Simulation summary

Q: What does r2SCAN+rVV10 give for BaMgBiH (P3m1)?
A: The EFG tensor eigenvalue V_zz for H is 0.26 ×10²¹ V/m², the quadrupole asymmetry parameter for hydrogen is 0.00, the modulus of the hydrogen nuclear quadrupole coupling e²Qq/h is 0.018 MHz and the highest ν_NQR(H) is 0.013 MHz.